{"compound": "rutile GeO2", "space_group": "P42/mnm", "system": "nitrogen incorporated on the oxygen sublattice paired with fluorine incorporated on the oxygen sublattice, lowest-energy configuration for each charge state", "method": "DD-r2SCAN", "remark": "not checked against measurements", "transition level above valence band (+1/0) [eV]": 2.45, "pressure coefficient of the transition level's height above the valence band (+1/0) [meV/GPa]": -1, "pressure coefficient of the transition level's depth below the conduction band (+1/0) [meV/GPa]": 53}
{"compound": "tetragonal perovskite TiBaO3", "system": "nitrogen at an interstitial site", "method": "r2SCAN with HSE06 band edges", "remark": "the perfect host is probably unstable at 0 K; a lower state may be missing; the host's gap is unsure", "transition level above valence band (+3/+2) [eV]": 1.22, "transition level below conduction band (+3/+2) [eV]": 2.09, "transition level above valence band (+2/0) [eV]": 1.75, "transition level below conduction band (+2/0) [eV]": 1.56, "transition level above valence band (0/-1) [eV]": 2.34, "transition level below conduction band (0/-1) [eV]": 0.96}
{"compound": "Ta_W+V_S defect complex in free-standing 2H-WS2 single layer", "method": "dielectric-dependent range-separated hybrid r2SCAN", "remark": "a charge is only barely stable; such values missed their lab check", "transition level above valence band (+1/0) [eV]": 0.05, "transition level below conduction band (+1/0) [eV]": 2.87, "transition level relative to the vacuum level (+1/0) [eV]": -6.38}
{"compound": "t-ZrO2", "system": "potassium at an interstitial site", "method": "DD-RSH-CAM", "remark": "a lower state may be missing; the carriers may be the host's own; this method missed its lab check", "transition level above valence band (+1/0) [eV]": 5.72, "transition level below conduction band (+1/0) [eV]": 0.95}
{"compound": "N on O's site in amorphous In-Ga oxide (In:Ga = 1:2)", "system": "at an O site originally bonded to Ga at 1.86 Å, Ga at 1.87 Å, Ga at 2.06 Å", "method": "r²SCAN", "remark": "a learned potential made the glass; not checked against measurements, and a related check on crystals missed; one site in one model", "transition level above valence band (+1/-1) [eV]": 0.85}
{"compound": "zinc-blende Si0.5Ge0.5", "space_group": "F-43m", "system": "platinum incorporated on the silicon sublattice, alloy with ordered site occupancy, spin-only moment 1 μ_B at charge state -1, 0 μ_B at charge state -2", "method": "DD-r2SCAN", "remark": "the same atoms are lower as another defect; the spin is unsure", "transition level above valence band (-1/-2) [eV]": 1.08, "transition level below conduction band (-1/-2) [eV]": 0.01}
{"compound": "monoclinic HfO2", "space_group": "P21/c", "system": "ruthenium at an interstitial site, total magnetic moment 0 μB for q = 0 and 1 μB for q = -1, metastable configuration at q = 0", "method": "r²SCAN", "remark": "one charge is never the lowest (negative U); this method missed its lab check", "transition level above valence band (0/-1) [eV]": 3.55, "transition level below conduction band (0/-1) [eV]": 1.04}
{"compound": "2H-MoSe2", "space_group": "P63/mmc", "system": "arsenic incorporated on the molybdenum sublattice", "method": "G0W0@r2SCAN + r2SCAN+rVV10 relaxation energies", "remark": "not converged with the cell's size; a charge may not be stable; not checked against measurements", "transition level above valence band (+1/0) [eV]": 0.03}
{"compound": "bixbyite In2O3", "space_group": "Ia-3", "system": "B on In's site, on the 24d site with 6 O neighbours at a mean 2.19 Å", "method": "r2SCAN with HSE06 band edges", "remark": "a charge may not be stable; an unsure finite-size correction; the carriers may be the host's own; the host's gap may be too narrow; the carriers probably lie mostly on the host's atoms", "transition level above valence band (+4/+3) [eV]": 0.20, "transition level below conduction band (+4/+3) [eV]": 2.40}
{"compound": "nitrogen incorporated in place of oxygen in an amorphous oxide of In, Ga and Zn in the atomic ratio 3:1:2", "system": "where the removed O had bonds to Ga (1.85 Å), Zn (2.02 and 2.05 Å) and In (2.11 Å)", "method": "HSE", "remark": "a learned potential made the glass; not checked against measurements, and a related check on crystals missed; one site in one model; includes a lasting rearrangement of the glass", "transition level above valence band (+1/-1) [eV]": 1.72}
{"compound": "Li adatom on freestanding monolayer 1T-SnS2", "method": "r2SCAN+rVV10 with spin–orbit coupling", "remark": "a shallow level, mostly set by the cell's size; depends on the cell's size; such values missed their lab check", "transition level above valence band (+1/0) [eV]": 1.55, "transition level below conduction band (+1/0) [eV]": 0.40, "transition level relative to the vacuum level (+1/0) [eV]": -5.56}
{"compound": "free-standing 2H-MoS2 monolayer containing Cl_S next to V_S in the opposite S sublayer", "method": "r2SCAN+rVV10", "remark": "such values missed their lab check", "transition level above valence band (+1/0) [eV]": 0.58, "transition level below conduction band (+1/0) [eV]": 1.19, "transition level relative to the vacuum level (+1/0) [eV]": -5.58, "transition level above valence band (0/-1) [eV]": 1.63, "transition level below conduction band (0/-1) [eV]": 0.14, "transition level relative to the vacuum level (0/-1) [eV]": -4.53}
{"compound": "α-Al2O3", "space_group": "R-3c", "system": "ruthenium at an interstitial site, spin magnetic moments of 1 and 2 μB in charge states +1 and 0, respectively", "method": "HISS", "remark": "the spin is unsure; this method missed its lab check", "transition level above valence band (+1/0) [eV]": 7.00, "transition level below conduction band (+1/0) [eV]": 2.44}
{"compound": "c-BN", "system": "nitrogen-on-boron antisite, lowest-energy configuration for each charge state", "method": "DD-r2SCAN", "remark": "not checked against measurements", "transition level above valence band (+2/+1) [eV]": 1.82, "pressure coefficient of the transition level's height above the valence band (+2/+1) [meV/GPa]": 9, "pressure coefficient of the transition level's depth below the conduction band (+2/+1) [meV/GPa]": -5}
{"compound": "TiZrPb2O6", "space_group": "R3m", "system": "tungsten at an interstitial site", "method": "G0W0@r2SCAN + r2SCAN relaxation energies", "remark": "a lower state may be missing; spin-orbit coupling matters here, and is left out; less sure for a partly filled d or f shell; an unsure finite-size correction; the host's gap is unsure; not converged with the cell's size; not checked against measurements", "transition level above valence band (+6/+4) [eV]": 2.26}
{"compound": "interstitial Au in amorphous As2Se3", "system": "mean over the most stable site of each cell", "method": "PBEsol on r2SCAN geometries", "remark": "not checked against measurements; a learned potential made the glass; the guest binds to a flaw of the glass in some cells", "transition level above valence band (+1/-1) [eV]": 0.59}
{"compound": "Cl adatom on freestanding monolayer 1T-HfS2", "method": "r2SCAN+rVV10", "remark": "one charge is never the lowest in HSE06 (negative U); such values missed their lab check", "transition level above valence band (+1/0) [eV]": 0.92, "transition level below conduction band (+1/0) [eV]": 0.70, "transition level relative to the vacuum level (+1/0) [eV]": -5.79, "transition level above valence band (0/-1) [eV]": 0.25, "transition level below conduction band (0/-1) [eV]": 1.37, "transition level relative to the vacuum level (0/-1) [eV]": -6.46}
{"compound": "4H-SiC", "space_group": "P63mc", "system": "silver incorporated on the carbon sublattice, site 2b, first coordination shell 4 × Si, average site–Si distance 1.88 Å", "method": "HSE", "remark": "less sure for a partly filled d or f shell; the host's gap may be too narrow", "transition level above valence band (+3/+2) [eV]": 1.10, "transition level below conduction band (+3/+2) [eV]": 2.04}
{"compound": "β-Ga2O3", "space_group": "C2/m", "system": "lithium incorporated on the gallium sublattice paired with chlorine incorporated on the oxygen sublattice, lowest-energy configuration for each charge state", "method": "HSE", "remark": "not checked against measurements", "transition level above valence band (+1/0) [eV]": 1.04, "pressure coefficient of the transition level's height above the valence band (+1/0) [meV/GPa]": -11, "pressure coefficient of the transition level's depth below the conduction band (+1/0) [meV/GPa]": 57}
{"compound": "P_S in free-standing puckered monolayer GeS", "method": "rev-vdW-DF2", "remark": "such values missed their lab check", "transition level above valence band (+1/0) [eV]": -0.01, "transition level below conduction band (+1/0) [eV]": 1.67, "transition level relative to the vacuum level (+1/0) [eV]": -5.17, "transition level above valence band (0/-1) [eV]": 0.69, "transition level below conduction band (0/-1) [eV]": 0.96, "transition level relative to the vacuum level (0/-1) [eV]": -4.46}
{"compound": "cristobalite-like GeSe2", "space_group": "I-42d", "system": "N on Se's site", "method": "DD-RSH-CAM", "remark": "a lower state may be missing; a charge may not be stable; this method missed its lab check", "transition level above valence band (+1/0) [eV]": 0.14, "transition level below conduction band (+1/0) [eV]": 2.74}
{"compound": "CuAu-ordered GaAlAs2", "space_group": "P-4m2", "system": "Ag on Al's site, an ordered alloy", "method": "HSE", "remark": "less sure for a partly filled d or f shell; a charge may not be stable", "transition level above valence band (+1/0) [eV]": 0.03, "transition level below conduction band (+1/0) [eV]": 1.82}
{"compound": "beta-Si3N4", "system": "native nitrogen interstitial, spin magnetic moments of 0 and 1 μB in charge states +1 and 0, respectively", "method": "DD-r2SCAN", "transition level above valence band (+1/0) [eV]": 1.60, "transition level below conduction band (+1/0) [eV]": 5.36}
{"compound": "isolated titanium adatom on an unsupported 2H-MoTe2 monolayer", "method": "dielectric-dependent range-separated hybrid r2SCAN", "remark": "the same atoms are lower as another defect; such values missed their lab check", "transition level above valence band (+2/+1) [eV]": 0.22, "transition level below conduction band (+2/+1) [eV]": 1.68, "transition level relative to the vacuum level (+2/+1) [eV]": -5.18, "transition level above valence band (+1/0) [eV]": 1.13, "transition level below conduction band (+1/0) [eV]": 0.77, "transition level relative to the vacuum level (+1/0) [eV]": -4.27}
{"compound": "Si", "system": "sulfur on a lattice site, spin magnetic moments of 0 and 1 μB in charge states +2 and +1, respectively", "measured": "Si (Fd-3m): defect level below the conduction band = 0.32 eV (for S, substitutional double donor, first ionization (0/+)), defect level below the conduction band = 318 meV (for S, double donor, first donor level (0/+))", "method": "HSE", "transition level above valence band (+2/+1) [eV]": 0.53, "transition level below conduction band (+2/+1) [eV]": 0.61}
{"compound": "interstitial O in amorphous In-Zn oxide (In:Zn = 1:1)", "system": "at a site where it rests at charge 0 as a peroxide ion, with O bonded to Zn at 1.97 Å, In at 2.33 Å, In at 2.40 Å, and O bonded to In at 2.17 Å, Zn at 2.35 Å, In at 2.38 Å", "method": "r²SCAN", "remark": "a learned potential made the glass; not checked against measurements, and a related check on crystals missed; one site in one model", "transition level above valence band (0/-2) [eV]": 0.56}
{"compound": "Ni adatom on freestanding monolayer 1T-ZrS2", "method": "r2SCAN+rVV10", "remark": "such values missed their lab check", "transition level above valence band (+2/+1) [eV]": -0.05, "transition level below conduction band (+2/+1) [eV]": 1.59, "transition level relative to the vacuum level (+2/+1) [eV]": -6.85, "transition level above valence band (+1/0) [eV]": 0.49, "transition level below conduction band (+1/0) [eV]": 1.05, "transition level relative to the vacuum level (+1/0) [eV]": -6.31}
{"compound": "Se-site S in free-standing InSe single layer", "method": "dielectric-dependent range-separated hybrid r2SCAN", "remark": "the defect holds the carrier little better than the perfect sheet does; such values missed their lab check", "transition level above valence band (+2/+1) [eV]": -0.33, "transition level below conduction band (+2/+1) [eV]": 3.51, "transition level relative to the vacuum level (+2/+1) [eV]": -7.28, "transition level above valence band (+1/0) [eV]": 0.20, "transition level below conduction band (+1/0) [eV]": 2.98, "transition level relative to the vacuum level (+1/0) [eV]": -6.74}
{"compound": "Dy2O3", "space_group": "Ia-3", "system": "C on Dy's site, on the 24d site with 6 O neighbours at a mean 2.28 Å", "method": "G0W0@r2SCAN + r2SCAN relaxation energies", "remark": "a charge may not be stable; the host's gap may be too narrow; not converged with the cell's size; not checked against measurements; 4f levels left out", "transition level above valence band (-2/-3) [eV]": 5.29}
{"compound": "YAl3N4", "space_group": "Cm", "system": "P on Y's site, an ordered alloy", "method": "r2SCAN with HSE06 band edges", "remark": "the host's gap may be too narrow", "transition level above valence band (+2/0) [eV]": 3.50, "transition level below conduction band (+2/0) [eV]": 0.21}
{"compound": "ZrSiO4", "space_group": "I41/amd", "system": "yttrium incorporated on the zirconium sublattice, lowest-energy configuration for each charge state", "method": "HSEsol", "remark": "not checked against measurements", "transition level above valence band (+1/0) [eV]": 0.04, "pressure coefficient of the transition level's height above the valence band (+1/0) [meV/GPa]": -4, "pressure coefficient of the transition level's depth below the conduction band (+1/0) [meV/GPa]": 29}
{"compound": "Pd on Pt's site beside a vacancy of Se in free-standing monolayer 1T-PtSe2", "method": "rev-vdW-DF2", "remark": "such values missed their lab check", "transition level above valence band (+1/0) [eV]": -0.04, "transition level below conduction band (+1/0) [eV]": 1.34, "transition level relative to the vacuum level (+1/0) [eV]": -5.90, "transition level above valence band (0/-1) [eV]": 1.29, "transition level below conduction band (0/-1) [eV]": 0.02, "transition level relative to the vacuum level (0/-1) [eV]": -4.57}